methylated amorphous SiO2 (a model of SiOCH), with 2.8 Si-CH3 and 1.4 OH per nm², reaction O-H* + Ru(PhEt)(Et-chd) → O-Ru(PhEt)(Et-chd·H)* (Ru(PhEt)(Et-chd) = (1-ethyl-1,4-cyclohexadiene)(ethylbenzene)ruthenium) at a full inhibitor layer of acetic acid (bound by AcOH + OH* → C2H3O2* + H2O; 0.7 per nm²), 1.45 nm² cell; r²SCAN+rVV10 (remark: one patch of a glass that a learned potential made; the slab may have a lower form); reacting H-C distance at the transition state 1.15 Å; reacting Ru-O distance at the transition state 2.80 Å; reacting O-H distance at the transition state 1.72 Å; reacting Ru-C distance at the transition state 2.43 Å